| Compound | Symmetry | Theory | Result |
|---|---|---|---|
| Na$_{2}$LiHoCl$_{6}$ | R3 | r2SCAN+rVV10 | hole mass (in the ab plane) 6.2 m_e; hole mass (along c) 2.5 m_e |
| CsZrF5 | P4/mmm | r²SCAN | hole mass (in the ab plane) 4.3 m_e |
| Co2(PO4)Cl | C2/c | r2SCAN+U | hole mass (at 7° from a) 3.9 m_e; hole mass (along b) 4.9 m_e; hole mass (at 7° from the normal to the ab plane) 10 m_e |
| C$_{5}$H$_{5}$AlBr$_{3}$N | P2$_{1}$/c | r2SCAN+rVV10 | hole mass (at 10° from a) 3.2 m_e; hole mass (at 10° from the normal to the ab plane) 14 m_e |